Computed values

Calculations on monoclinic ZnHg8Mg7O16 (space group No. 12) with r2SCANh yield a net moment of 0.00 μB/atom. Calculations on VO2(B) with hybrid DFT (HSE06) (remark: the magnetic order is undecided) yield a net moment of 0.00 μB/atom. Calculations on LiCr3O8 (space group Pnnm) with r2SCAN+U yield a net moment of 0.00 μB/atom. Calculations on Al3TiN4 (space group Pm-3m) with DFT (r2SCAN) (remark: the magnetic order is undecided) yield a net moment of 0.03 μB/atom. With DFT (r2SCAN), we obtain for tetragonal MnTa2 (space group No. 139) a net moment of 0.00 μB/atom. With r2SCAN+rVV10, we obtain for monoclinic Ta3CuO8 (space group No. 12) a net moment of 0.00 μB/atom. With r2SCAN+rVV10, we obtain for tetragonal MgAg2SiS4 (space group No. 121) a net moment of 0.00 μB/atom. Calculations on Ba2Ti3Nb4O18 (space group P21/c) with DFT (r2SCAN) yield a net moment of 0.00 μB/atom. With DFT (r2SCAN), we obtain for orthorhombic TaSi (space group No. 63) a net moment of 0.00 μB/atom. Calculations on monoclinic Ta3YN6 (space group No. 11) with r2SCAN+rVV10 yield a net moment of 0.00 μB/atom. Calculations on CdZnSi2As4 (space group I-4) with DFT (r2SCAN) yield a net moment of 0.00 μB/atom. With r2SCAN0, we obtain for tetragonal ordered Hf0.875Zr0.125O2 (space group No. 119) a net moment of 0.00 μB/atom. Calculations on monoclinic Mo3GdBaKO12 (space group No. 5) with DFT (r2SCAN) (remark: the magnetic order is undecided) yield a net moment of 0.00 μB/atom. Calculations on rhombohedral Ru3Nb2Ge2 (space group No. 160) with DFT (r2SCAN) yield a net moment of 0.00 μB/atom. Calculations on trigonal W2AlRbO8 (space group No. 164) with r2SCAN+U yield a net moment of 0.00 μB/atom. Calculations on orthorhombic perovskite GaGdO3 with hybrid DFT (HSE06) yield a net moment of 0.00 μB/atom. With r2SCAN+rVV10, we obtain for monoclinic K2NiN4O12 (space group No. 9) (remark: the magnetic order is undecided) a net moment of 0.00 μB/atom. With hybrid DFT (HSE06), we obtain for orthorhombic Fe2Sr3O5 (space group No. 71) a net moment of 0.00 μB/atom. Calculations on Ba4Bi2O (space group I4mm) with DFT (r2SCAN) yield a net moment of 0.00 μB/atom. Calculations on tetragonal GaEr5S4 (space group No. 87) with r2SCAN+rVV10 (remark: 4f moments left out) yield a net moment of 0.00 μB/atom. Calculations on triclinic Nb3Sc11O24 (space group No. 1) with DFT (r2SCAN) yield a net moment of 0.00 μB/atom. Calculations on Cu3AsS4 (space group I-42m) with r2SCAN+rVV10 yield a net moment of 0.00 μB/atom. Calculations on hexagonal Pd12Sr2Si7 (space group No. 174) with DFT (r2SCAN) yield a net moment of 0.00 μB/atom. Calculations on LuRh3C (space group Pm-3m) with DFT (r2SCAN) yield a net moment of 0.00 μB/atom.